Simulation summary

crystal  symmetry  case  method  remark  result
LuPt  Pnma  r2SCAN structure, axes b < c < a  HSE06 hybrid DFT  -  ballistic conductance per area (across the (111) plane) 0.510 ×10¹⁵ S/m²
MnP-type platinum monosilicide  -  -  HSE06 hybrid DFT  not checked against measurements; the lattice has imaginary phonons at 295 K in one or more functionals  ballistic conductance per area (across the (111) plane) 0.455 ×10¹⁵ S/m²; ballistic conductance per area (mean over all planes) 0.445 ×10¹⁵ S/m²
orthorhombic Pd3Be  No. 63  r²SCAN meta-GGA geometry, axes labelled b, c, a from longest to shortest  r2SCAN meta-GGA  -  ballistic conductance per area (across the (001) plane) 0.540 ×10¹⁵ S/m²; ballistic conductance per area (across the (100) plane) 0.737 ×10¹⁵ S/m²; ballistic conductance per area (across the (010) plane) 0.575 ×10¹⁵ S/m²; ballistic conductance per area (across the (110) plane) 0.714 ×10¹⁵ S/m²; ballistic conductance per area (across the (101) plane) 0.701 ×10¹⁵ S/m²; ballistic conductance per area (across the (011) plane) 0.532 ×10¹⁵ S/m²
CrB-type scandium monosilicide  -  r²SCAN meta-GGA geometry, axes labelled b, a, c from longest to shortest  HSE06 hybrid DFT  -  ballistic conductance per area (across the (001) plane) 0.820 ×10¹⁵ S/m²; ballistic conductance per area (across the (100) plane) 0.261 ×10¹⁵ S/m²; ballistic conductance per area (across the (010) plane) 0.326 ×10¹⁵ S/m²; ballistic conductance per area (across the (110) plane) 0.279 ×10¹⁵ S/m²; ballistic conductance per area (across the (101) plane) 0.631 ×10¹⁵ S/m²; ballistic conductance per area (across the (011) plane) 0.773 ×10¹⁵ S/m²
HfOsSi  Ima2  r2SCAN structure, axes c < a < b  r2SCAN + spin-orbit coupling  -  ballistic conductance per area (across the (001) plane) 0.145 ×10¹⁵ S/m²; ballistic conductance per area (across the (100) plane) 0.325 ×10¹⁵ S/m²; ballistic conductance per area (across the (010) plane) 0.120 ×10¹⁵ S/m²; ballistic conductance per area (across the (110) plane) 0.294 ×10¹⁵ S/m²; ballistic conductance per area (across the (101) plane) 0.253 ×10¹⁵ S/m²; ballistic conductance per area (across the (011) plane) 0.146 ×10¹⁵ S/m²
orthorhombic YIrGe2  No. 71  relaxed using the r2SCAN functional, a the shortest axis and c the longest  LAK  -  ballistic conductance per area (across the (001) plane) 0.186 ×10¹⁵ S/m²; ballistic conductance per area (across the (100) plane) 0.423 ×10¹⁵ S/m²; ballistic conductance per area (across the (010) plane) 0.182 ×10¹⁵ S/m²; ballistic conductance per area (across the (110) plane) 0.399 ×10¹⁵ S/m²; ballistic conductance per area (across the (101) plane) 0.419 ×10¹⁵ S/m²; ballistic conductance per area (across the (011) plane) 0.186 ×10¹⁵ S/m²
orthorhombic V3GeC  No. 63  r²SCAN meta-GGA geometry, axes labelled b, c, a from longest to shortest  DFT (PBEsol)  -  ballistic conductance per area (across the (111) plane) 0.463 ×10¹⁵ S/m²
orthorhombic Rb2Au3Tl  No. 51  relaxed using the r2SCAN functional, a the shortest axis and c the longest  r2SCAN + spin-orbit coupling  -  ballistic conductance per area (across the (111) plane) 0.0652 ×10¹⁵ S/m²
hexagonal Lu5Pb3  No. 193  crystal structure from r2SCAN  DFT (PBEsol)  -  ballistic conductance per area (across the (0001) plane) 0.219 ×10¹⁵ S/m²; ballistic conductance per area (across the (10-10) plane) 0.162 ×10¹⁵ S/m²; ballistic conductance per area (across the (11-20) plane) 0.165 ×10¹⁵ S/m²; ballistic conductance per area (across the (10-11) plane) 0.202 ×10¹⁵ S/m²
orthorhombic YAuAl  No. 62  crystal structure from r2SCAN, cell edges b, a, c in order of increasing length  r2SCAN meta-GGA  -  ballistic conductance per area (across the (111) plane) 0.475 ×10¹⁵ S/m²
LuPd2Ge  Pnma  r2SCAN structure, axes c < b < a  LAK  -  ballistic conductance per area (across the (111) plane) 0.224 ×10¹⁵ S/m²
tetragonal SrSnP  No. 129  crystal structure from r2SCAN  DFT (PBEsol)  without dispersion, so weakly bound layers or chains may lie too far apart  ballistic conductance per area (across the (001) plane) 0.155 ×10¹⁵ S/m²; ballistic conductance per area (across the (100) plane) 0.350 ×10¹⁵ S/m²; ballistic conductance per area (across the (110) plane) 0.327 ×10¹⁵ S/m²; ballistic conductance per area (across the (101) plane) 0.319 ×10¹⁵ S/m²; ballistic conductance per area (across the (111) plane) 0.315 ×10¹⁵ S/m²
LaAg2  Imma  r2SCAN structure, axes a < b < c  r2SCAN meta-GGA  -  ballistic conductance per area (across the (111) plane) 0.520 ×10¹⁵ S/m²
Au2HfAl  Fm-3m  r2SCAN structure  HSE06 hybrid DFT  the lattice has imaginary phonons at 295 K in one or more functionals  ballistic conductance per area (across the (001) plane) 0.518 ×10¹⁵ S/m²; ballistic conductance per area (across the (110) plane) 0.547 ×10¹⁵ S/m²; ballistic conductance per area (across the (111) plane) 0.586 ×10¹⁵ S/m²
rock-salt lanthanum monotelluride  -  crystal structure from r2SCAN  HSE06 hybrid DFT  without dispersion, so weakly bound layers or chains may lie too far apart  ballistic conductance per area (across the (001) plane) 0.505 ×10¹⁵ S/m²; ballistic conductance per area (across the (110) plane) 0.549 ×10¹⁵ S/m²; ballistic conductance per area (across the (111) plane) 0.565 ×10¹⁵ S/m²
orthorhombic PtSn4  No. 68  r²SCAN meta-GGA geometry, axes labelled b, a, c from longest to shortest  r2SCAN meta-GGA  -  ballistic conductance per area (across the (001) plane) 0.301 ×10¹⁵ S/m²; ballistic conductance per area (across the (100) plane) 0.280 ×10¹⁵ S/m²; ballistic conductance per area (across the (010) plane) 0.283 ×10¹⁵ S/m²; ballistic conductance per area (across the (110) plane) 0.287 ×10¹⁵ S/m²; ballistic conductance per area (across the (101) plane) 0.295 ×10¹⁵ S/m²; ballistic conductance per area (across the (011) plane) 0.314 ×10¹⁵ S/m²
cubic nickel cobalt sulphide  No. 227  crystal structure from r2SCAN  HSE06 hybrid DFT  -  ballistic conductance per area (across the (001) plane) 0.349 ×10¹⁵ S/m²; ballistic conductance per area (across the (110) plane) 0.379 ×10¹⁵ S/m²; ballistic conductance per area (across the (111) plane) 0.393 ×10¹⁵ S/m²
orthorhombic Nb4V2Si5  No. 72  r²SCAN meta-GGA geometry, axes labelled b, a, c from longest to shortest  LAK  -  ballistic conductance per area (across the (001) plane) 0.420 ×10¹⁵ S/m²; ballistic conductance per area (across the (100) plane) 0.379 ×10¹⁵ S/m²; ballistic conductance per area (across the (010) plane) 0.271 ×10¹⁵ S/m²; ballistic conductance per area (across the (110) plane) 0.365 ×10¹⁵ S/m²; ballistic conductance per area (across the (101) plane) 0.425 ×10¹⁵ S/m²; ballistic conductance per area (across the (011) plane) 0.416 ×10¹⁵ S/m²
hexagonal YRh2Si  No. 194  crystal structure from r2SCAN  DFT (PBEsol)  -  ballistic conductance per area (across the (0001) plane) 0.476 ×10¹⁵ S/m²; ballistic conductance per area (across the (10-10) plane) 0.171 ×10¹⁵ S/m²; ballistic conductance per area (across the (11-20) plane) 0.173 ×10¹⁵ S/m²; ballistic conductance per area (across the (10-11) plane) 0.223 ×10¹⁵ S/m²
orthorhombic Ca2Ni3Ge2  No. 51  structure optimized with r2SCAN, axes chosen so that a > c > b  LAK  -  ballistic conductance per area (across the (001) plane) 0.134 ×10¹⁵ S/m²; ballistic conductance per area (across the (100) plane) 0.371 ×10¹⁵ S/m²; ballistic conductance per area (across the (010) plane) 0.478 ×10¹⁵ S/m²; ballistic conductance per area (across the (110) plane) 0.473 ×10¹⁵ S/m²; ballistic conductance per area (across the (101) plane) 0.275 ×10¹⁵ S/m²; ballistic conductance per area (across the (011) plane) 0.425 ×10¹⁵ S/m²
tetragonal Na2Au  No. 140  crystal structure from r2SCAN  DFT (PBEsol)  -  ballistic conductance per area (across the (001) plane) 0.672 ×10¹⁵ S/m²; ballistic conductance per area (across the (100) plane) 0.365 ×10¹⁵ S/m²; ballistic conductance per area (across the (110) plane) 0.322 ×10¹⁵ S/m²; ballistic conductance per area (across the (101) plane) 0.585 ×10¹⁵ S/m²; ballistic conductance per area (across the (111) plane) 0.540 ×10¹⁵ S/m²
tetragonal LaOs2Si2  No. 139  crystal structure from r2SCAN  r2SCAN + spin-orbit coupling  -  ballistic conductance per area (across the (001) plane) 0.601 ×10¹⁵ S/m²; ballistic conductance per area (across the (100) plane) 0.381 ×10¹⁵ S/m²; ballistic conductance per area (across the (110) plane) 0.387 ×10¹⁵ S/m²; ballistic conductance per area (across the (101) plane) 0.423 ×10¹⁵ S/m²; ballistic conductance per area (across the (111) plane) 0.389 ×10¹⁵ S/m²
B2 PdAl  No. 221  crystal structure from r2SCAN  r2SCAN meta-GGA  -  ballistic conductance per area (across the (001) plane) 0.905 ×10¹⁵ S/m²; ballistic conductance per area (across the (110) plane) 0.921 ×10¹⁵ S/m²; ballistic conductance per area (across the (111) plane) 0.955 ×10¹⁵ S/m²
hexagonal YPd2Al  No. 194  crystal structure from r2SCAN  LAK  -  ballistic conductance per area (across the (0001) plane) 0.517 ×10¹⁵ S/m²; ballistic conductance per area (across the (10-10) plane) 0.714 ×10¹⁵ S/m²; ballistic conductance per area (across the (11-20) plane) 0.691 ×10¹⁵ S/m²; ballistic conductance per area (across the (10-11) plane) 0.700 ×10¹⁵ S/m²